compound, space group, case, theory, remark, substitution energy E_sub [eV]
SnSi6C2Ge5, #1, "arsenic replacing germanium (site 1 of 5), 1 in every 10 substituted", HSE06, -, 0.29
YCuSi, #194, "germanium replacing silicon, 1 in every 8 substituted", r2SCAN+SOC, doubtful: it includes the strain energy of another functional's geometry, -0.09
InAl4AsSb4, #160, "tin replacing indium, 1 in every 4 substituted", SevenNet-0 (machine-learned potential), -, 0.32
Sr6PdNi, #163, "silver replacing palladium, 1 in every 4 substituted", SevenNet-0 (machine-learned potential), -, 0.93
InSbS, C2/m, "Te substituting for S, 1 in 12", r2SCAN+D3(BJ)-ATM, -, 0.68
Pd4Ag, C2/m, "Cu substituting for Pd (next to 4 Ag and 8 Pd), 1 in 28", r²SCAN, -, -0.14
L12 TiAl3, -, "rhenium replacing aluminum, 1 in every 24 substituted", r²SCAN, -, -0.50
Tl3TiOF5, P1, "Nb substituting for Ti, 1 in 4", HSE06, -, 2.11
AuCu7Sn8, P2/m, "In substituting for Sn (site 3 of 3), 1 in 16", HSE06, -, -0.09
CaCu2Sb2O4Se2, #2, "phosphorus replacing selenium, 1 in every 8 substituted", LDA, doubtful: it includes the strain energy of another functional's geometry, 1.01
GaAlCl4, P21/c, "S substituting for Cl (site 2 of 4), 1 in 16", HSE06, doubtful: it includes the strain energy of another functional's geometry, 2.11
Ti2Sn, P63/mmc, "Y substituting for Sn, 1 in 12", optB86b-vdW, doubtful: it includes the strain energy of another functional's geometry, 2.69